Calculated properties

HISS + transition-state theory with a kT/h prefactor predicts that a Si dangling bond with mixed back-bonding (two O, one Si) near SiO2-covered Si(001), model 2 (0.9 Å into the amorphous SiO2 from interface 1, total charge 0, reaction: Si• + HF → Si-F + H) (remark: one path at one site in one model; a route with other bond changes is lower; the released atom ends up bonded, not free; an end point may not be fully relaxed; more than one step, with one saddle converged; the path dips below its start; not checked against measurements) has a common logarithm of the forward rate coefficient in s⁻¹, with zero-point correction, at 125 °C of 1.2 and a common logarithm of the forward rate coefficient in s⁻¹, with zero-point correction, at 400 °C of 6.2. r2SCAN-D4//ωB97X-D3(BJ) gives the gas-phase dissociative electron attachment e⁻ + SnMe2(NH2) → SnMe2 + NH2⁻ (remark: not checked against measurements) a thermodynamic threshold energy at 0 K of 1.61 eV. scalar-relativistic LDA predicts that the Be + Hf system (two neutral atoms in free space) (zero of energy at infinitely separated atoms, lowest electronic state obtained) (remark: not checked against measurements; lacks spin-orbit coupling, which matters here) has an interaction energy ΔE_int at 2.2 Å of -1.264 eV. r2SCAN+rVV10 predicts that the reaction HfCp(NMe2)3 → C11H22HfN3* + H* (by C-H scission; HfCp(NMe2)3 = (cyclopentadienyl)tris(dimethylamido)hafnium) at a full inhibitor layer of 1,3-dimethylimidazol-2-ylidene (bound by IMe → C5H7N2* + ½ H2; 3.4 per nm²) on bare Cu(111) (1.48 nm² cell) (remark: the inhibitors move aside, over an unknown barrier) has a C–H distance between the reacting atoms in the transition state of 2.01 Å, a H–Cu distance between the reacting atoms in the transition state of 3.14 Å and a C–Cu distance between the reacting atoms in the transition state of 4.11 Å.